DFT results

PET-OMat-S (machine-learned potential) gives tetragonal WPtAg (space group P4/nmm) a volume of 16.3 Å³/atom.

PBEsol gives ZnMoF6 (space group R-3) (remark: without LO-TO splitting) a top optical phonon of 634 cm-1.

HSE06 predicts that CuAl2-type In2Cu has a calculated band gap of 0.00 eV.

r2SCAN+SOC predicts that trigonal SrLaAg2As2 (space group P-3m1) has a calculated band gap of 0.00 eV.

MN15-L predicts that monoclinic BaSrMgAs2 (space group Cm) has a mean electron mass of 0.43 m_e.

PBEsol gives tetragonal Pt5InP (space group P4/mmm) a volume of 15.5 Å³/atom.

PET-OMAD-S (machine-learned potential) predicts that rhombohedral Mg4HgS2Se3 (space group R3m) has an energy of formation of -1.08 eV/atom.

PBEsol gives monoclinic Ba2Bi2O2S3 (space group C2/m) a volume of 24.0 Å³/atom.

HSE06 gives L12 CrPt3 (space group Pm-3m) (+1.5% biaxial strain in the (001) plane, other dimensions held) (remark: without LO-TO splitting) a top optical phonon of 190 cm-1.

HSE06 predicts that tetragonal TiZn (space group P4/mmm) has a calculated band gap of 0.00 eV.

r2SCAN predicts that rhombohedral Hg2Zn3S5 (space group R3m) (-1% uniaxial strain along [11-20]) (remark: without LO-TO splitting) has a top optical phonon of 339 cm-1.

r2SCAN predicts that orthorhombic CoPtB2 (space group Amm2) (on the lattice of CoNiB2) has a lowest optical phonon at the zone centre (negative if imaginary) of 257.5 cm⁻¹.

PET-MAD-S 1.6 (machine-learned potential) gives rhombohedral YInSTe (space group R3m) a shear modulus (Hill average) of 16.61 GPa, a Young's modulus (Hill average) of 43.24 GPa, an elastic constant C11 of 68.68 GPa, an elastic constant C12 of 25.52 GPa, an elastic constant C13 of 25.63 GPa and an elastic constant C33 of 43.71 GPa.

r2SCAN predicts that monoclinic InGaAl2N3P (space group Pm) (remark: without LO-TO splitting) has a top optical phonon of 618 cm-1.

r2SCAN predicts that MgV3N (space group Pm-3m) has a density of 5.034 g/cm³, a mean distance to the nearest neighbour of 2.155 Å, a lattice constant a of 3.980 Å and a mean distance from the V site to its 2 nearest neighbours of 1.990 Å.

PBEsol predicts that cubic NaCa4B3N6 (space group Im-3m) has a volume of 13.3 Å³/atom.

HSE06 predicts that tetragonal Zr5TiSn2 (space group I4/mmm) (+4.5% shear strain between [001] and [110]) has a calculated band gap of 0.00 eV.

rev-vdW-DF2 predicts that trigonal CaMgVI6 (space group P312) has a net moment of 0.33 μB/atom.

PBEsol gives tetragonal Mg2Sc2Co (space group I4/mmm) a net moment of 0.12 μB/atom.

HSE06 gives BeMn3S4 (space group Cm) (remark: doubtful) a hole mass (harmonic mean over directions) of 1.315 m_e.

HSE06+D3 gives orthorhombic sulphur (space group Cmme) (at 0.5 GPa) a lattice constant a of 3.832 Å, a lattice constant b of 9.842 Å, a lattice constant c of 5.212 Å, a density of 2.167 g/cm³, a mean distance to the nearest neighbour of 1.860 Å and a shortest distance from S to its first shell of neighbours of 1.860 Å. Experimentally, S (α, Fddd) at ambient pressure has a density of 2.06 g/cm³.

vdW-DF3-opt1 gives orthorhombic titanium orthosilicate (space group Cmmm) (at 15 GPa) a volume of 8.7 Å³/atom.

r2SCAN predicts that cubic TiNb3CN3 (space group Pm-3m) has a volume of 10.6 Å³/atom.

HSE06 predicts that RuRhAl (space group Cmcm) has a density of states within about 0.2 eV of the Fermi level of 0.525 states/eV per atom.